| formula | space group | experiment | theory | result |
|---|---|---|---|---|
| Hf4Te5S | C2/m | - | r2SCAN+rVV10 | mean Bader charge (Hf) 1.66 e; mean Bader charge (Te) -0.94 e; mean Bader charge (S) -1.96 e |
| chalcopyrite cadmium germanium diarsenide | - | hole mass 0.3 m_e (chalcopyrite, 300 K) | r2SCAN+rVV10 | hole mass (in the ab plane) 0.35 m_e; hole mass (along c) 0.089 m_e |